Calculated properties

Within DFT-r2SCAN, the (010) surface of MnFeP2 [Pmn21] (15.5 Å film) (remark: doubtful) is found to have a WF of 4.90 eV.

the orthorhombic TiMoCo2Si2 (100) surface [Pmn21, no. 31] (5.4 Å thick film) was studied in revPBE, where its WF equals 4.19 eV.